Computed values

Within HISS, a Ga dangling bond (backed by three As) near the interface of Al2O3 on In0.5Ga0.5As(110) (1.2 Å into the In0.5Ga0.5As from interface 1, the upper (110) face of In0.5Ga0.5As against Al2O3, total charge +1, reaction: Ga-H + H on an anion → bare Ga + H2) (remark: one path at one site in one model; an end point may not be fully relaxed; not checked against measurements) is found to have an energy of the initial state relative to the neutral dangling bond alone, H2 in the gas and a hole at the valence edge of In0.5Ga0.5As of -1.87 eV and an energy of the transition state relative to the neutral dangling bond alone, H2 in the gas and a hole at the valence edge of In0.5Ga0.5As of -0.43 eV.